Calculated properties

| compound | symmetry | system | experimental value | functional | remark | result |
|---|---|---|---|---|---|---|
| Hf₃TiPt₆ | #38 | -1% biaxial strain in the (001) plane | - | PBEsol | - | DOS within ~0.2 eV of EF 0.521 states/eV per atom; ΔE vs. the undeformed cell 3.915 meV/atom; average in-plane normal stress (+ tensile, − compressive) -3.718 GPa |
| CoNiGeSi₃ | #160 | - | - | MACE-MPA-0 (machine-learned potential) | - | ΔEf -0.36 eV/atom |
| Ni₃Pt₄Cu | #123 | - | - | SevenNet-l3i5 (machine-learned potential) | - | frequency of the lowest Γ-point optical mode (negative values denote imaginary frequencies) 52.90 cm⁻¹ |
| Sc₂ZrCo₃ | #123 | - | - | PBEsol | without LO-TO splitting | maximum zone-center phonon frequency (no LO-TO splitting) 298 cm⁻¹ |
| Li₂HgSiS₂Se₂ | #42 | - | - | revTPSS | - | theoretical band gap 1.45 eV |
| L21 FeCo₂Ga | - | - | - | PBEsol+DMFT | - | largest screened d-shell local moment in the paramagnetic phase 2.577 μB; largest instantaneous d-shell moment m_inst 2.784 μB |
| MoGe₂ (molybdenum digermanide) | #62 | - | - | LDA | - | DOS within ~0.4 eV of EF 0.163 states/eV per atom |
| C₁₄H₁₂N₂O₄ | #2 | -0.8% biaxial strain in the (001) plane | - | PET-OMAD-S+D3(BJ) (machine-learned potential) | - | ΔE vs. the undeformed cell 0.043 meV/atom; average in-plane normal stress (+ tensile, − compressive) -0.095 GPa |
| Ga₅Al₃P₈ | #160 | - | - | r2SCAN | - | density 3.457 g/cc; average nearest-neighbour interatomic distance 2.362 Å; lattice parameter a 3.860 Å; c lattice constant 75.63 Å; mean bond length between the P site and its 4 nearest neighbours 2.364 Å |
| ZrRuCoMg | #216 | on the lattice of ZrRuCoAl | - | HSE06 | - | spin polarisation near the Fermi level -68.36 %; maximum spin magnetic moment on a single atom 1.465 μB |
| Ca2CuAgMnO2S2 | I-4m2 | - | - | PBEsol | - | density 5.033 g/cc; average nearest-neighbour interatomic distance 2.353 Å; lattice parameter a 3.880 Å; c lattice constant 17.64 Å; mean bond length between the Mn site and its 4 nearest neighbours 1.940 Å |
| Li₂MoSe₄ | #227 | - | - | HSE06 | - | ΔEf -0.65 eV/atom |
| C₂H₆Hg | #14 | +2.25% shear strain between [001] and [010] | - | HLE17 | - | electron effective mass 1.51 m_e |
| Ti₃VCrN₅ | #160 | +1% biaxial strain in the (0001) plane | - | PET-OMat-S (machine-learned potential) | - | ΔE vs. the undeformed cell 2.711 meV/atom; average in-plane normal stress (+ tensile, − compressive) 4.625 GPa |
| RbCaSbI₆ | #149 | - | - | HSE06 | - | theoretical band gap 3.29 eV |
| Pd6NiGa | P4/mmm | - | - | PBEsol | - | volume 13.9 Å³/atom |
| Ag₄Sn₃Se₈ | #166 | -2.4% biaxial strain in the (11-20) plane | - | OFR2 | - | theoretical band gap 0.00 eV |
| D022 niobium trialuminide | - | +1.5% shear strain between [100] and [001] | - | r2SCAN | - | DOS within ~0.2 eV of EF 0.147 states/eV per atom; ΔE vs. the undeformed cell 1.276 meV/atom; stress in shear 1.732 GPa |
| MgSnN₂ (magnesium tin nitride) | #166 | - | - | LDA | - | electron effective mass 0.18 m_e |
| Mn2CuGa | P4/mmm | - | - | PBEsol+DMFT | - | largest screened d-shell local moment in the paramagnetic phase 2.902 μB; largest instantaneous d-shell moment m_inst 3.220 μB |
| YB₆ (yttrium hexaboride) | #221 | - | Young's modulus = 383 GPa | r2SCAN | - | DOS within ~0.4 eV of EF 0.121 states/eV per atom; Voigt–Reuss–Hill shear modulus 90.69 GPa; Hill Young's modulus EH 232.8 GPa; elastic stiffness c11 479.6 GPa; elastic stiffness c12 29.09 GPa; elastic stiffness c13 28.80 GPa |
| Li2CoCrO4 | C2/m | +1% uniaxial strain along [001] | - | WC | - | magnetic moment 0.00 μB/atom |
| BaSr₂Bi₂O₆ | #139 | - | - | PBEsol | - | ΔEf -2.03 eV/atom |
| Zr₃Nb₂C₄ | #12 | - | - | PET-MAD-S 1.6 (machine-learned potential) | - | ΔEf -0.90 eV/atom |
| Pb3HgS4 | P4/mmm | - | - | vdW-DF3-opt2 | - | DOS within ~0.2 eV of EF 0.089 states/eV per atom |
| Ag3Pd3Sn2 | R3m | - | - | LAK | - | DOS within ~0.2 eV of EF 0.331 states/eV per atom |
| La₃Ru₂Sn₃ | #12 | - | - | PET-OMat-S (machine-learned potential) | without LO-TO splitting | maximum zone-center phonon frequency (no LO-TO splitting) 227 cm⁻¹ |
| KRbCd₂Ru₂Cl₁₂ | #5 | - | - | PET-OMat-S (machine-learned potential) | - | compression modulus 16 GPa |
| Co₂Pd₃Ni₃ | #47 | - | - | r2SCAN | - | magnetic moment 0.94 μB/atom |
| Ba₂TiSnO₆ | #123 | - | - | rigid-ion Morse (force field) | - | volume 13.4 Å³/atom |
| MgCd3Se4 | P21/m | - | - | PBEsol | - | DOS within ~0.4 eV of EF 0.228 states/eV per atom |
| Ru4IrNiAl6 | P4mm | - | - | HSE06 | - | theoretical band gap 0.00 eV |